## InGaZnO₄ in a low-density amorphous state at 5.53 g/cm³, In atom (with a share of the trapped electrons; neighbours O at 2.11, 2.14, 2.21, 2.24 and 2.34 Å; nearest metal In at 3.03 Å; 4.46 Å from the defect) at interstitial H (charge -1; as a hydroxyl; nearest metals Ga at 2.4 Å, In at 2.8 Å, In at 2.8 Å, Ga at 2.9 Å and Zn at 2.9 Å)
DFT-r2SCAN results
remark: such values missed their lab check, which had only other elements; a learned potential made the glass; it may ionize in a larger cell; metals trap two of the electrons, and in HSE06 such forms are almost never as stable as charge +1; includes a lasting rearrangement of the glass
quadrupole coupling C_Q of ¹¹⁵In: 148 MHz
field-gradient asymmetry η: 0.32